We ran rev-vdW-DF2 on Sn$_{3}$SeTe$_{2}$ in P$\bar{3}$m1, trigonal and found that its Poisson's ratio (Hill average) is 0.241, its longitudinal speed of sound in a polycrystal is 3.648 km/s, its transverse speed of sound in a polycrystal is 2.129 km/s and its elastic Debye temperature is 224.9 K.
When Ca$_{2}$C in Fm$\bar{3}$m, cubic is calculated with DFT (r2SCAN), the Poisson's ratio (Hill average) is 0.261, the longitudinal speed of sound in a polycrystal is 6.380 km/s, the transverse speed of sound in a polycrystal is 3.628 km/s and the elastic Debye temperature is 438.3 K.
When KCuF6 in R-3 is calculated with DFT-PBEsol (remark: doubtful: two programs disagree under PBEsol), the Poisson's ratio (Hill average) is 0.354.
When NaIn3As2S2 in P-4m2 is calculated with BEEF-vdW, the Poisson's ratio (Hill average) is 0.306, the longitudinal speed of sound in a polycrystal is 3.858 km/s, the transverse speed of sound in a polycrystal is 2.039 km/s and the elastic Debye temperature is 220.6 K.
When ordered In$_{0.75}$Ga$_{0.25}$N in Pm$\bar{3}$m, cubic is calculated with DFT (r2SCAN), the Poisson's ratio (Hill average) is 0.255, the longitudinal speed of sound in a polycrystal is 6.485 km/s, the transverse speed of sound in a polycrystal is 3.721 km/s and the elastic Debye temperature is 537.6 K.
When Cs2KAsF6 in Fm-3m is calculated with DFT (r2SCAN), the Poisson's ratio (Hill average) is 0.297, the longitudinal speed of sound in a polycrystal is 3.847 km/s, the transverse speed of sound in a polycrystal is 2.066 km/s and the elastic Debye temperature is 254.7 K.
We ran hybrid DFT (HSE06) on Cs$_{2}$NaFeF$_{6}$ in Fm$\bar{3}$m, cubic and found that its Poisson's ratio (Hill average) is 0.292, its longitudinal speed of sound in a polycrystal is 3.684 km/s, its transverse speed of sound in a polycrystal is 1.996 km/s and its elastic Debye temperature is 257.7 K.
When Ti$_{5}$Rh$_{3}$ in Im$\bar{3}$m, cubic is calculated with hybrid DFT (HSE06), the Poisson's ratio (Hill average) is 0.420, the longitudinal speed of sound in a polycrystal is 5.472 km/s, the transverse speed of sound in a polycrystal is 2.027 km/s and the elastic Debye temperature is 279.2 K.